DFT results

alpha-lanthanum(III) sulfide, N-on-S substitution (N_S), Wyckoff 4c, x = 0.15, y = 0.25, z = 0.78; HSE06; transition level above valence band (+2/+1) 0.23 eV; transition level below conduction band (+2/+1) 1.50 eV; transition level above valence band (+1/-1) 1.04 eV; transition level below conduction band (+1/-1) 0.69 eV